Task: estimate the r²SCAN+rVV10 result for Ca8As5I (space group I-4, #82).
Answer: elastic constant (C16) 5.2 GPa

Q: What does r²SCAN+U+rVV10 give for KCoMoCl6 (space group C2, #5)?
A: The nearest neighbours (Co–Cl) is 2.45 Å, the nearest neighbours (Mo–Cl) is 2.47 Å and the nearest neighbours (K–Cl) is 3.07 Å.